Simulation summary

## loss of one F atom from adsorbed Al(CH<sub>3</sub>)F<sub>2</sub> to the Ru(0001) surface, leaving Al(CH<sub>3</sub>)F* and F*
harmonic transition-state theory on optB88-vdW//rev-vdW-DF2 results
remark: the same calculation in rev-vdW-DF2 missed its lab check on barriers
base-10 logarithm of the forward reaction rate constant in s⁻¹ at 200 °C: 3.1
base-10 logarithm of the forward reaction rate constant in s⁻¹ at 300 °C: 5.0
base-10 logarithm of the forward reaction rate constant in s⁻¹ at 400 °C: 6.2
log10 of the site-normalized backward rate constant in s⁻¹ at unit coverages, 300 °C: 11.6
base-10 logarithm of the reactive sticking coefficient at 300 °C: -0.2

## loss of one O atom from adsorbed OBO to the Mo(321) surface, leaving BO* and O*
harmonic transition-state theory on r2SCAN+rVV10//rev-vdW-DF2 results
remark: the same calculation in rev-vdW-DF2 missed its lab check on barriers
base-10 logarithm of the forward reaction rate constant in s⁻¹ at 200 °C: 4.2
base-10 logarithm of the forward reaction rate constant in s⁻¹ at 300 °C: 5.8
base-10 logarithm of the forward reaction rate constant in s⁻¹ at 400 °C: 6.9
log10 of the site-normalized backward rate constant in s⁻¹ at unit coverages, 300 °C: 3.3